At the RPBE level, rhombohedral InGaZnO4 in R3m, No. 160 ((0001) plane strained biaxially by +1.6%, remaining dimensions unchanged) (remark: doubtful) shows a m_h* (harmonic average over directions) of 1.096 m_0.